NbPtS₄, 2D slab, +4.8% biaxial strain in its plane by DFT (PBE) → calculated Eg 0.0 eV
Cu₂SO₄, 2D slab by r²SCAN+SOC → calculated Eg 2.4 eV